First-principles data

With PBEsol, we obtain for the zirconium titanium oxide ZrTiO4 (Cmmm, #65) (+1% equibiaxial strain in (001), other strain components zero) a mean nearest-neighbor separation of 2.001 Å, a shortest bond length from Ti to its first coordination sphere of 1.979 Å and a maximum distance from Ti to its first-shell neighbors of 1.999 Å.